Calculated properties

compound  symmetry  method  volume [Å³ per atom]
Zr3SiN  Cmcm  PET-OMat-S (machine-learned potential)  16.6